Simulation summary

## CaMg4Ir [Pmma]
r2SCAN results
interband ε2 at 0.5 eV: 99
interband ε2 at 0.75 eV: 55
interband ε2 at 1 eV: 37
interband ε2 at 1.25 eV: 28
interband ε2 at 1.5 eV: 19
interband ε2 at 2 eV: 10